Computed values

We ran HSE06@PBE on KNaS in Pnma and found that its calculated E$_{gap}$ is 3.68 eV.

We ran PBEsol on GeTiO$_4$ in Cmmm (on the lattice of GeSiO4) and found that its ε$_s$ is 27.5.

We ran PET-OMAD-S (machine-learned potential) on ordered TaSi$_{0.75}$Ge$_{0.25}$ in Pmmm (remark: without LO-TO splitting) and found that its ω$_{max}$(Γ) is 401 cm⁻¹.

We ran PET-OMat-S (machine-learned potential) on MgSnN2 in P3m1 and found that its lowest zone-centre optic mode frequency (negative when imaginary) is 128.9 cm⁻¹.

When LaGaO3 in Pm-3m is calculated with PBEsol (remark: doubtful: it includes the strain energy of another functional's geometry), the relative energy E$_{rel}$ (reference: R$\bar{3}$c structure) is 47.35 meV atom⁻¹.

We ran vdW-DF-cx on NaZnCO$_3$F in P$\bar{6}$m2 (at 4 GPa) and found that its calculated lowest direct band-gap energy E$_{dir}$ is 2.239 eV.

When HfSnO$_4$ in P2$_1$/m (-1% biaxial strain in the (010) plane) is calculated with PET-OMat-S (machine-learned potential), the total energy per atom referenced to zero strain is 1.898 meV atom⁻¹ and the half-trace of the in-plane stress tensor (compression negative) is -2.578 GPa.

When ordered AlAs$_{0.5}$Sb$_{0.5}$ in P$\bar{4}$m2 is calculated with LDA, the polycrystalline shear wave velocity is 2.904 km/s and the Debye temperature from elastic constants is 326.9 K.

We ran PBEsol on Fe$_5$Pt$_3$Ni$_2$ in P4/mmm (at 2.5 GPa) and found that its net magnetic moment μ is 1.58 μB per atom.

We ran PBEsol on ZnSiAs2 in I-42d (on the lattice of CdSiAs2) (remark: doubtful: the gap is so narrow that the bands may be inverted) and found that its effective mass of electrons is 0.03 mₑ.

We ran PBEsol on TaAs (tantalum arsenide) in I4$_1$md (+1.5% biaxial strain in the (110) plane) and found that its lowest zone-centre optic mode frequency (negative when imaginary) is 117.9 cm⁻¹.

We ran LDA+U on KCr3O8 in C2/m (no spin) (remark: doubtful: it includes the strain energy of another functional's geometry) and found that its energy difference ΔE relative to the ferromagnetically initialised solution is 738.0 meV per Cr atom.

When Ga$_5$AlP$_6$ in C222 (-2.4% biaxial strain in the (001) plane) is calculated with HSE06@PBE, the calculated E$_{gap}$ is 2.02 eV.

We ran HSE06 on a sheet of CdMnCl4 and found that its calculated E$_{gap}$ is 4.70 eV.

We ran SevenNet-l3i5 (machine-learned potential) on ReMoO$_6$ in P4/nmm and found that its V/N is 14.2 Å³ per atom.

When CoPdCuIn in F-43m is calculated with LDA, the theoretical density is 10.60 g/cm^3, the average nearest-neighbor distance is 2.596 Å, the unit-cell edge length a is 5.995 Å and the Pd-site bond length averaged over the 8 nearest neighbours is 2.596 Å.